Computed values

Within r²SCAN, BaIn7 (P4/mmm, No. 123) is found to have a C11 of 49.8 GPa, a C12 of 42.6 GPa, a C13 of 26.4 GPa, a C33 of 72.3 GPa, a C44 of 24.3 GPa and a C66 of 11.1 GPa.
Within r²SCAN, Fe2Rh3 (I4/mmm) is found to have an intraband plasma frequency of 5.15 eV, an rms Fermi velocity ⟨v_F²⟩^(1/2) of 7.11 ×10⁵ m/s, a product of electrical resistivity ρ and carrier mean free path λ of 14.9 ×10⁻¹⁶ Ω m², a lowest plasma frequency ωp of 4.54 eV, a ħω_p (max) of 5.44 eV and a resistivity–mean free path product along the best axis of 12.8 ×10⁻¹⁶ Ω m².
Within r²SCAN, In5La3Rh (P-62m, No. 189) is found to have an interband imaginary permittivity ε″ at 3 eV of 14 and an interband imaginary permittivity ε″ at 5 eV of 8.2.
Within r2SCAN+U, O5PPbV (P-1, No. 2) is found to have a hull distance of 4 meV atom⁻¹, a density ρ of 5.94 g/cm3 and a formation energy per atom including spin-orbit coupling of -2.298 eV per atom.
Within r2SCAN+U+rVV10, C5H18N2O21Se6V3 (P1, No. 1) is found to have a N 2p electron count per atom (filled states) of 3.5, a DOS-weighted average of E − E_VBM over occupied N 2p states of -8.32 eV, a H 1s electron count per atom (filled states) of 0.5, a DOS-weighted average of E − E_VBM over occupied H 1s states of -6.66 eV, a V 3d electron count per atom (filled states) of 3.0 and a DOS-weighted average of E − E_VBM over occupied V 3d states of -3.04 eV.
Ti3Ni12Sn (P4/mmm) was studied in r²SCAN, where its DOS at EF with SOC equals 0.11 per eV per atom.
Within r²SCAN, Y6Cu5Al (Cmmm) is found to have a CIELAB lightness of 72, an a* coordinate in CIELAB color space of 0.00, a CIELAB b* of 5 and a C* of 5.
AgCaSn2 (P4/mmm, No. 123) was studied in r²SCAN, where its spectral width of the hyperbolic regime equals 0.00 eV and its ⟨ε2^inter⟩ (800–2500 nm) equals 41.
Within r²SCAN, MgRh3 (I4/mmm, No. 139) is found to have a CIELAB lightness of 85, an a* coordinate in CIELAB color space of 2, a CIELAB b* of 0.00 and a C* of 2.
Within r²SCAN, PmS6Tm3 (P2_1/m, No. 11) (remark: 4f levels left out) is found to have a computed bandgap of 1.3 eV.
AlGa6La2 (P-3m1, No. 164) was studied in r²SCAN, where its mean atomic volume equals 21 Å3/atom.
Within r²SCAN, CPY2 (P1, No. 1) is found to have a ΔHf of -1.1 eV per atom.
AlMn3Pd4 (I4/mmm, No. 139) was studied in r²SCAN, where its intraband plasma frequency equals 4.01 eV, its rms Fermi velocity ⟨v_F²⟩^(1/2) equals 5.50 ×10⁵ m/s, its product of electrical resistivity ρ and carrier mean free path λ equals 18.0 ×10⁻¹⁶ Ω m², its lowest plasma frequency ωp equals 3.88 eV, its ħω_p (max) equals 4.07 eV and its resistivity–mean free path product along the best axis equals 17.6 ×10⁻¹⁶ Ω m².
Within r²SCAN, CuLaP2Rh (I-4m2, No. 119) is found to have a Vzz(Cu) of 1.29 ×10²¹ V/m², a η of the EFG at Cu of 0.00, a magnitude of the Cu quadrupole coupling constant of 6.87 MHz, a highest-frequency Cu NQR line of 3.44 MHz, a Vzz(P) of 7.56 ×10²¹ V/m² and a η of the EFG at P of 0.02.
MnTiF6·6H2O (R-3, No. 148) was studied in r2SCAN+U+rVV10, where its mean Bader atomic volume of manganese equals 10.0 Å3, its mean Bader atomic volume of titanium equals 6.4 Å3, its mean Bader atomic volume of oxygen equals 19.2 Å3, its mean Bader atomic volume of hydrogen equals 1.9 Å3 and its mean Bader atomic volume of fluorine equals 16.0 Å3.
Within r2SCAN+rVV10, C15H15N3O5S (P-1, No. 2) is found to have a H–N nearest-neighbor distance of 1.02 Å, a C–H nearest-neighbor distance of 1.08 Å, a C–O nearest-neighbor distance of 1.21 Å, a C–N nearest-neighbor distance of 1.34 Å, a closest C–C contact distance of 1.38 Å and an O–S nearest-neighbor distance of 1.46 Å.
Within r2SCAN+rVV10 shifted to the HSE06 gap, ClHSeZr (R3m, No. 160) is found to have a zero-frequency electronic refractive index of 2.66, an ε∞ of 7.10, a 589 nm refractive index of 2.91, a long-wavelength birefringence of 0.307, a refractive-index anisotropy at 589 nm of 0.460 and an Abbe number Vd of 6.6.
NbPt6Cu5 (Cmmm) was studied in r²SCAN, where its reflectivity at 450 nm equals 60 %, its reflectivity at 550 nm equals 62 %, its reflectivity at 633 nm equals 61 % and its reflectivity at 650 nm equals 61 %.
C5H4CaN2O5 (P2_1/c, No. 14) was studied in r2SCAN+rVV10, where its ΔHf equals -1.0 eV per atom.
Within r2SCAN+U, F3LiO2V2 (Cc, No. 9) is found to have a mean atomic volume of 11 Å3/atom.
Within r²SCAN, CuGeLa2 (P2_1/m, No. 11) is found to have a bulk modulus K of 54 GPa.
Within r²SCAN, La3Sn2Zn4 (C2/m, No. 12) is found to have a La 5d electron count per atom (filled states) of 2.4, a normalized first moment of the occupied La 5d projected density of states about EF of -1.75 eV, a La 4f electron count per atom (filled states) of 0.1, a normalized first moment of the occupied La 4f projected density of states about EF of -1.26 eV, a Zn 3d electron count per atom (filled states) of 9.9 and a normalized first moment of the occupied Zn 3d projected density of states about EF of -7.19 eV.
Within r²SCAN, Ca2LaSbO6 (R-3) is found to have a mean Bader atomic volume of calcium of 12.7 Å3, a mean Bader atomic volume of lanthanum of 18.8 Å3, a mean Bader atomic volume of antimony of 9.0 Å3 and a mean Bader atomic volume of oxygen of 15.3 Å3.
Within r²SCAN, Al2Ir2Y (P4/nmm, No. 129) is found to have a real part ε1 of the complex permittivity for 633 nm light of 1.9 and an ε″(633 nm) of 24.
CuO8Tc2 (P-1, No. 2) was studied in r2SCAN+rVV10, where its Tc–O nearest-neighbor distance equals 1.69 Å and its Cu–O nearest-neighbor distance equals 1.91 Å.
CoHfSi2Zr (C2/m, No. 12) was studied in r²SCAN, where its magnitude of the Zr quadrupole coupling constant equals 18.8 MHz, its highest-frequency Zr NQR line equals 5.25 MHz, its Vzz(Co) equals 4.50 ×10²¹ V/m², its η of the EFG at Co equals 0.49, its magnitude of the Co quadrupole coupling constant equals 45.7 MHz and its highest-frequency Co NQR line equals 9.55 MHz.
Within r2SCAN+rVV10, Br6CsTl5 (C2/m, No. 12) is found to have an electron effective mass at 13° from the c axis of 0.41 m0, a me*[010] of 0.48 m0 and an effective electron mass at 13° to the a* axis of 0.55 m0.
ordered ZnSiAs0.5P1.5 (C2, No. 5) was studied in GW (G0W0@r2SCAN), where its computed bandgap equals 2.0 eV.
Cl6ScSrTl (P-31c, No. 163) was studied in r2SCAN+rVV10, where its mean atomic volume equals 31 Å3/atom.
CrO6SrTe (P312, No. 149) was studied in r²SCAN, where its rate of change of the band gap with pressure equals -1.8 meV/GPa, its computed change in band gap per unit volumetric strain equals 0.17 eV, its computed direct-gap volume deformation potential aV equals 0.22 eV, its slope of ln(magnetic moment) vs. ln(volume) equals 0.25 and its B equals 95.1 GPa.
Br8K3PbRb3 (R-3m, No. 166) was studied in r2SCAN+rVV10, where its average electron effective mass equals 0.93 m0.
C2H7GdO8S (P-1, No. 2) was studied in r2SCAN+rVV10, where its CB effective mass mn* within the layers equals 43 m0, its density-of-states mass of conduction electrons equals 18 m0, its CB effective density of states at 300 K equals 1.9e+21 cm^-3, its separation between the lowest conduction band and the next one of the same spin equals 0.00 eV, its ΔE from CBM to opposite-spin CBM equals 0.68 eV and its effective mass of holes equals 24 m0.